Within r²SCAN, Mg3Au (Pm-3m) is found to have an E_form of -0.33 eV per atom.